[r2SCAN meta-GGA] M'-YTaO4 (space group P2/c), (11-1) surface, ending in O over 2 O: filled surface states above valence top = 0.26 eV, tensile surface stress averaged over directions = 2.5 N/m
[r2SCAN meta-GGA] Ce-Mg-Pt compound CeMgPt (space group P-62m), (10-11) slab, terminated by half a plane of Ce, with Mg beneath: mean surface energy = 1.16 J/m², mean tensile surface stress averaged over directions = 1.1 N/m